First-principles data

## PbGeO4 (Pmn21)
DFT-LDA results
remark: doubtful: the gap is so narrow that the bands may be inverted
reciprocal of the direction-averaged inverse hole effective mass: 1.744 m₀

## monoclinic Hf2S8TiZr (P2/m), two-dimensional (2D) nanosheet, 3 layers
vdW-DF-C09 results
reciprocal of the direction-averaged inverse hole effective mass: 0.225 m₀

## monoclinic Al3As5Ga2InP (Cm)
DFT (PBEsol) results
reciprocal of the direction-averaged inverse hole effective mass: 0.182 m₀
formation energy referenced to the Cm phases of InGa2Al3P6 and InGa2Al3As6: 2.014 meV per atom

## orthorhombic GeMgO5Sn (Amm2)
r2SCAN meta-GGA results
remark: doubtful
reciprocal of the direction-averaged inverse hole effective mass: 2.034 m₀

## orthorhombic Ba2CsI6Rb (Pmn21)
vdW-DF-C09 results
reciprocal of the direction-averaged inverse hole effective mass: 1.003 m₀

## monoclinic Ge2InO7Sc (C2)
r2SCAN meta-GGA results
reciprocal of the direction-averaged inverse hole effective mass: 1.597 m₀

## monoclinic S5SeSn3 (Cm), two-dimensional (2D) nanosheet, 2 layers
PBEsol+D3(BJ) results
reciprocal of the direction-averaged inverse hole effective mass: 0.430 m₀

## rhombohedral GeHfN8Si4 (R3m)
r2SCAN+rVV10 results
reciprocal of the direction-averaged inverse hole effective mass: 0.643 m₀

## cubic Si5Sn3 (P-43m)
DFT (PBEsol) results
reciprocal of the direction-averaged inverse hole effective mass: 0.159 m₀
VRH shear modulus G: 41.97 GPa
Young's modulus (Voigt–Reuss–Hill average): 104.5 GPa
ω_max(Γ) of the simulation cell: 424.0 cm-1
enthalpy of mixing ΔH_mix with respect to pure Fd-3m silicon and Fd-3m tin: 134.7 meV per atom
νH: 0.244

## rhombohedral bismuth iodide (R-3), two-dimensional (2D) nanosheet, 2 layers
r2SCAN+D3(BJ) results
reciprocal of the direction-averaged inverse hole effective mass: 2.531 m₀

## PbCdTe2 (R3m)
r2SCAN+D3(BJ) results
reciprocal of the direction-averaged inverse hole effective mass: 0.430 m₀

## monoclinic Ca2MnO8Ti2 (C2/m)
DFT (PBEsol) results
reciprocal of the direction-averaged inverse hole effective mass: 3.086 m₀
VRH shear modulus G: 57.02 GPa
Young's modulus (Voigt–Reuss–Hill average): 150.3 GPa
ω_max(Γ) of the simulation cell: 674.1 cm-1
max. atomic spin moment ms: 2.390 Bohr magnetons
formation energy referenced to the C2/m phases of Ca2Mn3O8 and Ca2Ti3O8: -5.649 meV per atom

## monoclinic H2KNaSSe (Pm)
r2SCAN meta-GGA results
reciprocal of the direction-averaged inverse hole effective mass: 0.969 m₀

## As2SeS2 (Cm)
PBE+D3(BJ) results
reciprocal of the direction-averaged inverse hole effective mass: 0.273 m₀
ω_max(Γ) of the simulation cell: 327.1 cm-1
formation energy referenced to the C2/m phases of As2Se3 and As2S3: 8.491 meV per atom

## CdI2-type hafnium disulphide, two-dimensional (2D) nanosheet, 2 layers
r2SCAN+D3(BJ) results
reciprocal of the direction-averaged inverse hole effective mass: 0.273 m₀

## cubic AsCa6N2Sb (Fm-3m)
WC results
reciprocal of the direction-averaged inverse hole effective mass: 0.170 m₀
VRH shear modulus G: 56.22 GPa
Young's modulus (Voigt–Reuss–Hill average): 130.9 GPa
formation energy referenced to the Pm-3m phases of Ca3NSb and Ca3NAs: 4.628 meV per atom

## B1 strontium selenide
r2SCAN meta-GGA results
reciprocal of the direction-averaged inverse hole effective mass: 0.463 m₀

## orthorhombic lead(II) bromide (PbBr2) (Pnma), two-dimensional (2D) nanosheet, 2 layers
DFT-LDA results
remark: doubtful
reciprocal of the direction-averaged inverse hole effective mass: 1.134 m₀

## orthorhombic CO4Si (C2221)
PBE+D3 results
reciprocal of the direction-averaged inverse hole effective mass: 1.998 m₀

## orthorhombic Cl3Cs2HgI3Pd (Fmm2)
DFT (PBE) results
reciprocal of the direction-averaged inverse hole effective mass: 1.474 m₀
ω_max(Γ) of the simulation cell: 295.7 cm-1

## rhombohedral MgO6Sn2Zn (R3)
r2SCAN meta-GGA results
reciprocal of the direction-averaged inverse hole effective mass: 2.088 m₀

## rhombohedral GaInS3 (R3c)
DFT (PBE) results
reciprocal of the direction-averaged inverse hole effective mass: 0.630 m₀

## triclinic Al3As4Ga3P2 (P1)
revPBE+D3(BJ) results
reciprocal of the direction-averaged inverse hole effective mass: 0.216 m₀

## monoclinic Al2GaIn3O12Zn3 (Cm)
PBE+D3 results
remark: doubtful
reciprocal of the direction-averaged inverse hole effective mass: 1.899 m₀